Simulation summary

NiS$_{4}$Sc$_{2}$ (C2/m, No. 12) by PBEsol+U+SOC (remark: not the ground state) => net magnetization 0.00 μ_B/atom
PtMn (P4/mmm), -1.6% uniaxial strain along [001] by DFT-PBEsol => net magnetization 0.00 μ_B/atom